Simulation summary

crystal; space group; method; remark; result
film of PdTe(10-10) on ZnTe(100); -; r²SCAN+rVV10; -; "shortest nearest-neighbour distance across the interface 2.59 Å; potential step due to the interface dipole -0.297 eV"
film of Pd(111) on Ag2BaSnSe4(010); -; r²SCAN+rVV10; this method failed a lab check: work of separation; ideal work of separation 1.83 J m-2
film of NbAs2(001) on Ag3PS4(010); -; r²SCAN+rVV10; this method failed a lab check: work of separation; ideal work of separation 1.78 J m-2
MgAl2Se4/WTeS van der Waals heterostructure; -; r²SCAN+rVV10 with HSE06 band edges; -; CBM of MgAl2Se4 relative to WTeS 1.09 eV
Pnnm CuSe2(010) on Fm-3m CaO(100); -; r²SCAN+rVV10; -; "shortest nearest-neighbour distance across the interface 3.03 Å; potential step due to the interface dipole 1.06 eV"
film of Rb2PtC2(10-10) on ilmenite-type CaSnO3(10-14); -; r²SCAN+rVV10; -; "ideal work of separation 0.323 J m-2; shortest nearest-neighbour distance across the interface 2.62 Å; potential step due to the interface dipole -0.980 eV"
Co(0001)/Y2O3(110); -; r²SCAN+rVV10; this method failed a lab check: a work of adhesion's change between two substrates; "ideal work of separation 1.30 J m-2; work of adhesion (limited to the metal's work of cohesion) 1.30 J m-2; contact angle 119 deg"
B(01-12)/CaZn2As2(0001) interface; -; r²SCAN+rVV10 with HSE06 band edges; -; "VBM of B relative to CaZn2As2 0.108 eV; CBM of B relative to CaZn2As2 0.947 eV"
BiNbO4(010) contacted by MoN(11-20); -; r²SCAN+rVV10 with HSE06 band edges; this method failed a lab check: a barrier's change between two metals on one substrate; "n-SBH 1.10 eV; p-SBH 3.04 eV"
Ru(0001)/Bi2O3(−101); -; r²SCAN+rVV10; -; interfacial separation 1.96 Å
Cmcm Sr3Sn2O7(100) on F-43m GaAs(100); -; r²SCAN+rVV10 with HSE06 band edges; -; "VBM of Sr3Sn2O7 relative to GaAs -3.04 eV; CBM of Sr3Sn2O7 relative to GaAs -0.220 eV"
Pm-3m ScPt3(110) on Pnnm RuSb2(110); -; r²SCAN+rVV10; -; "shortest nearest-neighbour distance across the interface 2.50 Å; potential step due to the interface dipole 0.330 eV"
film of NbSe2(0001) on GeF2(101); -; r²SCAN+rVV10; this method failed a lab check: work of separation; ideal work of separation 0.238 J m-2
film of tetragonal GeO2(101) on BeO(10-10); -; r²SCAN+rVV10; -; "ideal work of separation 1.75 J m-2; shortest nearest-neighbour distance across the interface 1.59 Å; potential step due to the interface dipole 0.661 eV"
RbAgO(100)/WSe2(0001) interface; -; r²SCAN+rVV10 with HSE06 band edges; -; "VBM of RbAgO relative to WSe2 0.356 eV; CBM of RbAgO relative to WSe2 1.82 eV"
Pmmn CuTe(001) on F-43m ZnS(110); -; r²SCAN+rVV10; this method failed a lab check: work of separation; ideal work of separation 0.281 J m-2
Imma BaPbO3(121) on Fm-3m ZrO2(110); -; r²SCAN+rVV10; -; "ideal work of separation 2.14 J m-2; shortest nearest-neighbour distance across the interface 1.98 Å; potential step due to the interface dipole 0.643 eV"
Sc4Cu2In5; P2/m; r2SCAN; -; B_0 76 GPa
Ba2ZrO4(001)/NbRuSb(100) interface, fit 2; -; r²SCAN+rVV10 with HSE06 band edges; -; "VBM of Ba2ZrO4 relative to NbRuSb -2.14 eV; CBM of Ba2ZrO4 relative to NbRuSb 1.47 eV"
Cr(110)/YTaO4(010); -; r²SCAN+rVV10 with HSE06 band edges; -; n-SBH 1.15 eV
film of YCu5(0001) on Hf(0001); -; r²SCAN+rVV10; -; "ideal work of separation 3.74 J m-2; shortest nearest-neighbour distance across the interface 2.54 Å; work function of YCu5 minus that of Hf 0.00561 eV"
Pt(001)/CdF2(110); -; r²SCAN+rVV10; -; interfacial separation 2.38 Å
SrAuGa; Imm2, #44; r2SCAN; -; formation energy from the elements -0.73 eV/atom
monoclinic ZrO2(110) contacted by Nb(110), fit 2; -; r²SCAN+rVV10 with HSE06 band edges; this method failed a lab check: a barrier's change between two metals on one substrate; "n-SBH 1.05 eV; p-SBH 4.15 eV"
BaSnF6(10-10) contacted by LaSb(100); -; r²SCAN+rVV10 with HSE06 band edges; this method failed a lab check: a barrier's change between two metals on one substrate; "n-SBH 1.71 eV; p-SBH 6.04 eV"
La in contact with Ge(110); -; r²SCAN with HSE06 band edges; -; "n-SBH 0.662 eV; p-SBH -0.00895 eV"
film of VN(100) on CdCN2(01-12); -; r²SCAN+rVV10; this method failed a lab check: work of separation; ideal work of separation 0.861 J m-2
film of CeO2(110) on trigonal Si3N4(10-10); -; r²SCAN+rVV10; -; "ideal work of separation 2.47 J m-2; shortest nearest-neighbour distance across the interface 1.61 Å; potential step due to the interface dipole -2.23 eV"
film of Au(100) on Ba2MgWO6(100), fit 2; -; r²SCAN+rVV10; -; "shortest nearest-neighbour distance across the interface 2.26 Å; potential step due to the interface dipole 2.55 eV"
Mo on GaP(110); -; r2SCAN; -; interfacial energy 1.17 J m-2
film of CsAu(110) on WSe2(0001); -; r²SCAN+rVV10; -; "ideal work of separation 0.352 J m-2; shortest nearest-neighbour distance across the interface 3.53 Å; potential step due to the interface dipole -0.729 eV"
film of Ni3S2(01-12) on LaB6(111); -; r²SCAN+rVV10; -; "ideal work of separation 1.62 J m-2; shortest nearest-neighbour distance across the interface 1.94 Å; work function of Ni3S2 minus that of LaB6 1.38 eV"